- a 6-atom Mo cluster on bare CoSi2(111), ending in a Si-Co-Si trilayer, lowest heaped or upright form: r²SCAN+rVV10 shortest Mo-Mo distance within the cluster 2.34 Å, shortest distance to a surface Si atom 2.38 Å, net Bader charge on the cluster 1.64 e, net Hirshfeld spin moment on the cluster 0.8 μB, adhesion energy against the free cluster frozen in this shape (positive if bound) 20.16 eV
- Mo_6 cluster on a 1T-PtSe2 monolayer, lowest in energy among the heaped or upright isomers: r²SCAN+rVV10 shortest Mo-Mo distance within the cluster 2.43 Å, shortest distance to a surface Se atom 2.43 Å, net Bader charge on the cluster 1.78 e, net Hirshfeld spin moment on the cluster 0.5 μB, adhesion energy against the free cluster frozen in this shape (positive if bound) 7.55 eV
- 5-atom Mo nanocluster on the hydroxylated α-Al2O3(0001) surface carrying 15.3 bridging OH per nm², lowest-energy structure lying parallel to the surface: r²SCAN+rVV10 (remark: the flat form may be barely stable, or a saddle; its magnetic state differs between methods; the flat form isn't level) shortest Mo-Mo distance within the cluster 2.14 Å, shortest distance to a surface O atom 2.31 Å, net Bader charge on the cluster 0.33 e, net Hirshfeld spin moment on the cluster 5.5 μB, adhesion energy against the free cluster frozen in this shape (positive if bound) 2.71 eV
- adsorbed molybdenum cluster of 3 atoms on clean RuO2(110), lowest in energy among the heaped or upright isomers: PBEsol (remark: the slab's magnetism may be an artefact) shortest Mo-Mo distance within the cluster 2.27 Å, shortest distance to a surface O atom 1.96 Å, net Bader charge on the cluster 2.45 e, net Hirshfeld spin moment on the cluster 0.0 μB, adhesion energy against the free cluster frozen in this shape (positive if bound) 10.60 eV
- Mo_3 on F-terminated Si(100)-(2×1), one F per dimer atom, best structure found, including reacted configurations: r²SCAN+rVV10 (remark: an atom lies within the surface; it reacts with the surface, and a lower structure may well be missing) shortest Mo-Mo distance within the cluster 2.32 Å, shortest distance to a surface F atom 1.85 Å, net Bader charge on the cluster 1.88 e, net Hirshfeld spin moment on the cluster 0.0 μB, adhesion energy against the free cluster frozen in this shape (positive if bound) 7.78 eV
- 5-atom Mo cluster on bare distorted cubic TaN(100), lowest-energy structure lying parallel to the surface: PBEsol (remark: a soft, vacancy-free slab, unlike the real crystal) shortest Mo-Mo distance within the cluster 2.40 Å, shortest distance to a surface N atom 1.98 Å, net Bader charge on the cluster 0.41 e, net Hirshfeld spin moment on the cluster 0.0 μB, adhesion energy against the free cluster frozen in this shape (positive if bound) 15.36 eV
- Mo3 cluster adsorbed on monolayer MoTe2, lowest-energy structure lying parallel to the surface: r²SCAN+rVV10 (remark: the flat form isn't level) shortest Mo-Mo distance within the cluster 2.08 Å, shortest distance to a surface Te atom 2.61 Å, net Bader charge on the cluster 0.67 e, net Hirshfeld spin moment on the cluster 1.4 μB, adhesion energy against the free cluster frozen in this shape (positive if bound) 3.16 eV
- Mo6 cluster adsorbed on monolayer WSe2, lowest in energy among the heaped or upright isomers: r²SCAN+rVV10 shortest Mo-Mo distance within the cluster 2.36 Å, shortest distance to a surface Se atom 2.45 Å, net Bader charge on the cluster 1.09 e, net Hirshfeld spin moment on the cluster 0.0 μB, adhesion energy against the free cluster frozen in this shape (positive if bound) 4.59 eV
- 2-atom Mo cluster on clean beta-phase Si3N4(0001), lowest-energy structure lying parallel to the surface: r²SCAN+rVV10 (remark: the surface is metastable, as it has a lower form; the flat form isn't level) shortest Mo-Mo distance within the cluster 2.18 Å, shortest distance to a surface N atom 1.99 Å, net Bader charge on the cluster 1.62 e, net Hirshfeld spin moment on the cluster 0.4 μB, adhesion energy against the free cluster frozen in this shape (positive if bound) 7.73 eV
- 5-atom Mo cluster on clean beta-phase Mo2N(001), lowest-energy structure lying parallel to the surface: PBEsol shortest Mo-Mo distance within the cluster 2.34 Å, shortest distance to a surface N atom 2.02 Å, net Bader charge on the cluster 0.32 e, net Hirshfeld spin moment on the cluster 0.0 μB, adhesion energy against the free cluster frozen in this shape (positive if bound) 16.22 eV
- Mo3 cluster on Ir(111), lowest-energy structure lying parallel to the surface: r²SCAN+rVV10 shortest Mo-Mo distance within the cluster 2.46 Å, shortest distance to a surface Ir atom 2.51 Å, net Bader charge on the cluster 1.64 e, net Hirshfeld spin moment on the cluster 0.0 μB, adhesion energy against the free cluster frozen in this shape (positive if bound) 12.19 eV
- Mo3 cluster on Pt(111), lowest-energy structure lying parallel to the surface: r²SCAN+rVV10 (remark: the program warned about an electronic state) shortest Mo-Mo distance within the cluster 2.39 Å, shortest distance to a surface Pt atom 2.56 Å, net Bader charge on the cluster 1.84 e, net Hirshfeld spin moment on the cluster 0.0 μB, adhesion energy against the free cluster frozen in this shape (positive if bound) 11.35 eV
- Mo2 cluster on Ag(111), lowest-energy structure lying parallel to the surface: r²SCAN+rVV10 shortest Mo-Mo distance within the cluster 2.02 Å, shortest distance to a surface Ag atom 2.78 Å, net Bader charge on the cluster 0.57 e, net Hirshfeld spin moment on the cluster 0.0 μB, adhesion energy against the free cluster frozen in this shape (positive if bound) 3.43 eV
- cluster of 6 molybdenum atoms on the ruthenium (0001) surface with a quarter monolayer of oxygen ordered (2×2) in hcp hollow sites, lowest-energy structure lying parallel to the surface: r²SCAN+rVV10 (remark: the slab's magnetism may be an artefact) shortest Mo-Mo distance within the cluster 2.20 Å, shortest distance to a surface O atom 2.05 Å, net Bader charge on the cluster 2.53 e, net Hirshfeld spin moment on the cluster 0.1 μB, adhesion energy against the free cluster frozen in this shape (positive if bound) 15.49 eV
- a 3-atom Mo cluster on 4H-SiC(0001), with one H on each top Si atom, lowest form found, including any reaction with the surface: r²SCAN+rVV10 (remark: it reacts with the surface, and a lower structure may well be missing) shortest Mo-Mo distance within the cluster 2.27 Å, shortest distance to a surface H atom 1.88 Å, net Bader charge on the cluster 1.57 e, net Hirshfeld spin moment on the cluster 0.0 μB, adhesion energy against the free cluster frozen in this shape (positive if bound) 5.80 eV
- a 6-atom Mo cluster on Ti(0001), lowest heaped or upright form: PBEsol (remark: the program warned about an electronic state; the slab's magnetism may be an artefact) shortest Mo-Mo distance within the cluster 2.30 Å, shortest distance to a surface Ti atom 2.38 Å, net Hirshfeld spin moment on the cluster 0.0 μB, adhesion energy against the free cluster frozen in this shape (positive if bound) 20.08 eV